First-principles data

transition-state theory on HSE06-D3(BJ)//r²SCAN+rVV10 with a ωB97M-V cluster correction gives the etch step (*O)SiF3 + HCl(g) → *OH + SiClF3(g) (HCl breaking the last Si-O back bond; once the site has reacted with 2 HF) on SiO$_{2}$ (amorphous, free surface OH: 1.4 nm⁻²) (scission of the 1.59 Å bond at the Si with starting bonds Si-F 1.56, 1.57, 1.58 Å and Si-O 1.59 Å, in-plane cell area 1.45 nm²) (remark: r2SCAN+rVV10 missed its lab check on barriers; one patch of a glass that a learned potential made; one site of one small amorphous model; the surface is metastable, as it has a lower form) a log10 of the rate of crossing the barrier in s⁻¹ (from the gas at 1 Torr, per free site, 25 °C) of -16.0, a log10 of the rate of crossing the barrier in s⁻¹ (from the gas at 1 Torr, per free site, 250 °C) of -8.3, a log10 of the rate of crossing the barrier in s⁻¹ (from the gas at 1 Torr, per free site, 600 °C) of -4.2, a log10 of the rate constant of crossing the barrier in s⁻¹ (from the adsorbed state, 25 °C) of -11.9, a log10 of the rate constant of crossing the barrier in s⁻¹ (from the adsorbed state, 250 °C) of -1.8 and a log10 of the rate constant of crossing the barrier in s⁻¹ (from the adsorbed state, 600 °C) of 3.5.